Calculated properties

[DFT-HSE06] Y3Pt2Ni in P21/m, neutral Pt vacancy (next to 2 Ni and 7 Y), 24-atom cell: electronic DOS in a window of about ±0.4 eV centered on the Fermi energy = 0.560 states/eV per atom
[DFT-r2SCAN] BiLi2SbTe4 in P2/m, No. 10, Si dopant on a Sb site, 1 in every 4 substituted: unit cell dimension a = 7.509 Å, lattice constant b = 4.335 Å, length of lattice vector c = 7.499 Å, average nearest-neighbor distance at the 6-coordinate dopant site = 2.896 Å, lattice volume change on a per-atom basis = -1.858 %
[DFT-r2SCAN] TlLiSSe in I212121, No. 24, neutral S vacancy, 32-atom host supercell, chemical potentials taken from the elemental phases: defect formation energy = 1.4 eV
[DFT-PBEsol] Rh2PtCuAl8 in C222, Pd substituting for Cu, 1 in 4: ΔE_sub = -1.2 eV
[DFT-HSE06] GdS2 in P21/c, No. 14, As dopant on a S site (next to 5 Gd), 1 in every 16 substituted: computed largest E_g near the Fermi energy = 0.555 eV, computed energy gap between occupied and unoccupied states = 0.555 eV, total spin magnetic moment of the cell = 55 μB, largest local magnetic moment (spin contribution) = 6.868 μB
[DFT-HSE06] Rh5NiIn6 in P2/m (remark: doubtful: it includes the strain energy of another functional's geometry): heat of formation = -0.6 eV/atom
[DFT-HSE06] ZnCd4Te5(100) surface in I-4, No. 82, 5.1 Å thick layer: VBM depth below vacuum = 5.8 eV
[PET-OMAD-S (machine-learned potential)] Sn3Pb5Te8 in Cmmm, No. 65, neutral Pb vacancy (site 1 of 3), 32-atom host supercell, chemical potentials taken from the elemental phases: defect formation energy = 1.4 eV
[DFT-PBEsol] Hf3Ta3Ir10 in P2/m: heat of formation = -0.7 eV/atom
[LDA (VWN)] Co3Zn in P4/mmm, (110) surface, 8.9 Å film: net spin moment = 1.2 μB per atom
[PET-OMat-S (machine-learned potential)] Rh7Ir2 in P-31m, No. 162: modulus of rigidity (Hill average) = 156.8 GPa, Young's modulus (Voigt–Reuss–Hill average) = 392.6 GPa, elastic constant C11 = 494.9 GPa, elastic constant C12 = 161.0 GPa, elastic constant C13 = 137.2 GPa, elastic constant C33 = 514.1 GPa
[r²SCAN+D3(BJ)] Hg3STe2(010) surface in Cmc21, No. 36, 7.7 Å thick layer: surface energy per unit area = 0.2 J/m2
[r²SCAN+rVV10] Co2CaSi2N(100) surface in I4/mmm, No. 139, 3.7 Å thick layer: surface energy per unit area = 2.0 J/m2
[PET-OMat-S+D3(BJ) (machine-learned potential)] Pt3SeS5 in Cm, No. 8, ultrathin sheet, thickness of 2 layers: cleaving energy = 0.6 J/m2
[PET-OMAD-S (machine-learned potential)] Bi2Pd4Sr in I4/mcm, No. 140, neutral interstitial H, 28-atom host supercell, chemical potentials taken from the elemental phases: defect formation energy = 0.3 eV
[PET-MAD-S 1.6 (machine-learned potential)] Ti3TaNb2GeSi2 in Amm2: atomic volume = 16 Å³ per atom
[BEEF-vdW] AuPt2Ba6 in P-31m, No. 162 (remark: doubtful: it includes the strain energy of another functional's geometry): heat of formation = -0.7 eV/atom
[HSEsol] In2IrSr, (001)-oriented slab, thickness ~8 Å, Al replacing the outermost In atoms: computed bandgap = 0.0 eV
[DFT (LDA)] Al3Ir(001) surface in Cmcm, No. 63, 12.7 Å thick layer: vacuum work function = 4.1 eV
[DFT-r2SCAN] Ni14PdCo in Amm2, No. 38, neutral Ni vacancy (site 3 of 7), supercell size: 48 atoms: avg. 1NN radial relaxation around the defect (+ outward, − inward) = -0.020 Å, largest atomic shift in the host crystal = 0.059 Å
[optB86b-vdW] PtSi, (101)-oriented slab, thickness ~8 Å, Pd replacing the outermost Pt atoms: vacuum work function = 4.7 eV
[optB88-vdW] Al3In3P2Sb4 in P1, No. 1, neutral Sb vacancy (site 3 of 4), 24-atom host supercell, chemical potentials taken from the elemental phases (remark: doubtful: it includes the strain energy of another functional's geometry): defect formation energy = 1.4 eV
[MS-B86bl] SnCu8(110) surface in I4/mmm, No. 139, 11.0 Å thick layer (remark: doubtful: it includes the strain energy of another functional's geometry): surface energy per unit area = 1.7 J/m2
[BEEF-vdW] Sc2SnAs in R-3m, neutral Sc-on-As antisite, 28-atom cell: electronic DOS in a window of about ±0.4 eV centered on the Fermi energy = 0.718 states/eV per atom